First-principles data

Within r2SCAN, Hf4PdC3 in P63/mmc (temperature: 500) is found to have a four-phonon scattering rate of heat-carrying phonons normalized to their total rate at 500 K (Boltzmann equation, r2SCAN functional) of 8.9 % and a r2SCAN BTE mean free path Λ50 at 50% thermal conductivity accumulation at 500 K of 11.6 nm.